Computed values

tetragonal AgCuGeTe4Zn (No. 82)
functional: EV93
density of states within about 0.2 eV of the Fermi level: 0.061 states/eV per atom

rhombohedral AgAuLaZn (No. 160)
functional: r²SCAN
resistivity times mean free path, ρλ (in the basal plane): 9.566 10⁻¹⁶ Ω m²
resistivity times mean free path, ρλ (along c): 25.23 10⁻¹⁶ Ω m²

trigonal O6PbRuTe (No. 149), at 5 GPa
functional: PBEsol
lowest optical phonon at the zone centre (negative if imaginary): 92.61 cm⁻¹

KNaBa2Br6 (R3), +1.5% biaxial strain in the (0001) plane
functional: r²SCAN
static dielectric constant: 6.0

tetragonal PtRh2V (No. 123)
functional: PBEsol
elastic constant C33: 456.5 GPa
elastic constant C44: 199.2 GPa
Drude plasma energy (mean over directions): 4.993 eV
Drude plasma energy (in the basal plane): 5.080 eV
Drude plasma energy (along c): 4.815 eV
resistivity times mean free path, ρλ (mean over directions): 8.525 10⁻¹⁶ Ω m²

orthorhombic CdSSeZn (No. 25), -1.2% equibiaxial strain in (001)
functional: r²SCAN
volume: 23.7 Å³/atom

monoclinic AsPPdRb2 (No. 11), -1.2% equibiaxial strain in (001)
functional: PBEsol
remark: doubtful
static dielectric constant: 12.2

TaNbAsSb (Pmm2)
functional: vdW-DF3-opt1
volume: 19.2 Å³/atom

rhombohedral C3TiZr5 (No. 146), using the TiTa5C3 cell parameters
functional: r²SCAN
resistivity from phonons at 300 K (in the basal plane): 59.46 μΩ cm
resistivity from phonons at 300 K (along c): 62.23 μΩ cm
electron-phonon coupling constant λ: 0.453
electrons' mean free path at 300 K: 3.023 nm

trigonal AgAu2Sn2 (No. 164), using the Pd2AgSn2 cell parameters
functional: LDA
remark: doubtful
density of states within about 0.2 eV of the Fermi level: 0.327 states/eV per atom

tetragonal Au2BaP4 (No. 139)
functional: PET-OMat-S (machine-learned potential)
remark: without LO-TO splitting
highest zone-center phonon frequency: 436 cm-1

hexagonal AlAsHNa (No. 186)
functional: r2SCAN+D3(BJ)
volume: 18.2 Å³/atom